DFT results

orthorhombic IrNiGeSi (Pmc21), uniaxial strain ε = -1.5% along [010] by GGA-PBEsol → distance from Ge to its farthest first-shell neighbor 2.777 angstrom, mean lateral strain ε_lat 0.584 %
orthorhombic W3GeSi5 (Fmm2), +4.5% (001) biaxial strain by GGA-PBEsol → distance from Ge to its farthest first-shell neighbor 2.753 angstrom, strain component in the direction normal to (001) -1.388 %
orthorhombic Ti5Nb5Ge6 (Amm2), uniaxial strain ε = +2.4% along [100] by GGA-PBEsol → distance from Ge to its farthest first-shell neighbor 3.207 angstrom, mean lateral strain ε_lat -0.389 %
GeCO4 (C2), at 5 GPa by GGA-PBE → distance from Ge to its farthest first-shell neighbor 1.828 angstrom, ΔV/V -13.97 %
orthorhombic ordered Ge0.125Si0.875 (Amm2) by GGA-PBEsol → distance from Ge to its farthest first-shell neighbor 2.396 angstrom
orthorhombic ordered PtGe0.5Si0.5 (Pmn21), +0.75% (010) biaxial strain by GGA-PBE → distance from Ge to its farthest first-shell neighbor 3.001 angstrom, strain component in the direction normal to (010) -0.880 %
monoclinic CoPt3GeSi3 (Pm), uniaxial strain ε = -1.5% along [100] by GGA-PBE → distance from Ge to its farthest first-shell neighbor 2.689 angstrom, mean lateral strain ε_lat 0.541 %
orthorhombic GeHf2O6 (C222), +1% (100) biaxial strain by GGA-PBE → distance from Ge to its farthest first-shell neighbor 1.760 angstrom, strain component in the direction normal to (100) -1.373 %